DFT results

BaZrO3 (Cmmm), with the lattice vectors of PbZrO3; PBEsol; wavenumber of the lowest-lying optical phonon at the Brillouin zone centre (negative if imaginary) 68.59 cm^-1
Ru2NiAl (Fm-3m); SevenNet-l3i5 (machine-learned potential); wavenumber of the lowest-lying optical phonon at the Brillouin zone centre (negative if imaginary) 168.2 cm^-1